Simulation summary

Task: estimate the DFT (r2SCAN) result for the (100) Y₃CBi surface (Cmmm, orthorhombic).
Answer: electron work function 2.98 eV

Task: estimate the DFT (r2SCAN) result for LuSc₅WN₈ (Immm, orthorhombic).
Answer: volume 12.1 Å³/atom